First-principles data

reaction Ru(acac)* + O* → Ru* + CH3C(O)2CHC(CH3)O* on Ru(0001), acac: acetylacetonate | optB88-vdW//rev-vdW-DF2 (remark: the same calculation in rev-vdW-DF2 missed its lab check; the saddle is only one stage's, and another may be higher; DFT didn't follow the whole path) | ETS − EIS, with the reactants adsorbed separately as the initial state: 1.77 eV
CoCl2(a) + BH2(a) → CoCl(a) + BH2Cl(a) on a Co(0001) surface | rev-vdW-DF2 (remark: this method missed its lab check; the saddle is only one stage's, and another may be higher; DFT didn't follow the whole path) | ETS − EIS, with the reactants adsorbed separately as the initial state: 0.52 eV
MoO2Br2(a) + AlH2(a) → AlH2Br(a) + MoO2Br(a) on a Mo(110) surface | optB88-vdW//rev-vdW-DF2 (remark: the same calculation in rev-vdW-DF2 missed its lab check; only an estimate, as no saddle converged) | ETS − EIS, with the reactants adsorbed separately as the initial state: 0.76 eV
elementary step TiHF3(ads) + H(ads) → TiF3(ads) + H2(ads) on the Al-terminated (110) surface of Al3Ti | RPBE//rev-vdW-DF2 (remark: the saddle is only one stage's, and another may be higher; DFT didn't follow the whole path) | ETS − EIS, with the reactants adsorbed separately as the initial state: 0.74 eV
the reaction TiBr4* + SiCl3* → TiBr3* + SiBrCl3* on Si-terminated C54-TiSi2(111) | rev-vdW-DF2 (remark: this method missed its lab check; close to its periodic image, so may depend on the cell's size; further bonds break past the saddle) | ETS − EIS, with the reactants adsorbed separately as the initial state: 1.59 eV
the reaction Rh(acac)(CO)2* + O* → Rh(acac)(CO)* + CO2* on Rh(111) precovered with 7.6 O per nm², 1.57 nm² cell, acac: acetylacetonate | rev-vdW-DF2 (remark: this method missed its lab check on clean surfaces' barriers; the layer rearranges into a higher form than its reference, and a lower one may exist; the search may have missed a lower arrangement of the layer; the barrier may be too low, as DFT didn't follow the whole path; DFT didn't follow the whole path) | ETS − EIS, with the reactants adsorbed separately as the initial state: 0.93 eV
conversion of adsorbed MoO2Cl2 and adsorbed SiH3 into adsorbed MoO2Cl and adsorbed SiH3Cl on Si-terminated tetragonal MoSi2(112) | RPBE//rev-vdW-DF2 (remark: only an estimate, as no saddle converged) | ETS − EIS, with the reactants adsorbed separately as the initial state: 2.99 eV
reaction of adsorbed cyclo[C(CHCH)CCHCHCH] with adsorbed O to adsorbed cyclo[C(CCH)CCHCHCH] and OH on Ir(211) | optB88-vdW//rev-vdW-DF2 (remark: the same calculation in rev-vdW-DF2 missed its lab check) | ETS − EIS, with the reactants adsorbed separately as the initial state: 1.93 eV
the reaction cyclo[CH(O)CH2CHCHCHCH2CH2CH]* + O* → cyclo[CH(O)CH2CHCHCHCHCH2CH]* + OH* on Cu(111) | RPBE//rev-vdW-DF2 | ETS − EIS, with the reactants adsorbed separately as the initial state: 0.61 eV
CCHCHCO* + O* -> CCCHCO* + OH* on W (110) | optB88-vdW//rev-vdW-DF2 (remark: the same calculation in rev-vdW-DF2 missed its lab check; the barrier may be too low, as DFT didn't follow the whole path) | ETS − EIS, with the reactants adsorbed separately as the initial state: 2.19 eV
reaction W(OH)* + H* → W* + H2O* on Si-terminated tetragonal WSi2(112) | rev-vdW-DF2 (remark: this method missed its lab check; the saddle is only one stage's, and another may be higher; DFT didn't follow the whole path) | ETS − EIS, with the reactants adsorbed separately as the initial state: 2.41 eV
ALD surface step TiBr2* + H* → TiBr* + HBr* on the Al-terminated γ-TiAl(110) slab | r2SCAN+rVV10//rev-vdW-DF2 (remark: the same calculation in rev-vdW-DF2 missed its lab check; the energy of spin polarization is rev-vdW-DF2's; the slab's lower magnetic state isn't used) | ETS − EIS, with the reactants adsorbed separately as the initial state: 2.73 eV
elementary step Si3H8(ads) + I(ads) → SiH3SiH2SiH2(ads) + HI(ads) on the Si-terminated (110) surface of Mo3Si | r2SCAN+rVV10//rev-vdW-DF2 (remark: the same calculation in rev-vdW-DF2 missed its lab check) | ETS − EIS, with the reactants adsorbed separately as the initial state: 1.19 eV
*NH3 + *O → *NH2 + *OH on the mixed Al/Rh-terminated RhAl(110) surface | rev-vdW-DF2 (remark: this method missed its lab check) | ETS − EIS, with the reactants adsorbed separately as the initial state: 0.83 eV
*Ti(NH2)I3 + *H → *Ti(NH2)I2 + *HI on the mixed N/Ti-terminated TiN(100) surface | RPBE//rev-vdW-DF2 (remark: only an estimate, as no saddle converged) | ETS − EIS, with the reactants adsorbed separately as the initial state: 1.78 eV
reaction NiCl2* + Si* → NiCl* + SiCl* on Ni/Si-terminated NiSi(111) | r2SCAN+rVV10//rev-vdW-DF2 (remark: the same calculation in rev-vdW-DF2 missed its lab check) | ETS − EIS, with the reactants adsorbed separately as the initial state: 0.68 eV